| crystal | space group | method | mean Bader charge (Ta) [e] | mean Bader charge (Rh) [e] | mean Bader charge (Cu) [e] |
|---|---|---|---|---|---|
| Ta3Rh4Cu | Pmma, orthorhombic | r²SCAN | 1.25 | -0.92 | -0.05 |